Simulation summary

When Mg in an interstitial position in ordered Hf₀.₅Zr₀.₅O₂ [P2₁/c, no. 14] is calculated with DFT (r2SCAN), the change in cell volume induced by one extra magnesium atom is 8.3 Å3 and the ΔM_tot of the cell on adding one Mg atom is 0.00 μB.

We ran DFT (r2SCAN) on Al₂Mo₃O₁₂ (aluminum molybdate) [Pbcn, no. 60] and found that its clamped-ion permittivity ε∞ computed with the r2SCAN functional is 3.04.

We ran DFT (r2SCAN) on NaTaSiO5 [C2/c] and found that its mass per unit volume is 5.32 g/cm³, its energy relative to competing phases is -18 meV/atom and its cohesion energy is 6.43 eV/atom.

When the (001) surface plane of Ca₂Mg₂As₂O [I4/mmm, no. 139] is calculated with DFT (r2SCAN), the ionization potential is 3.28 eV.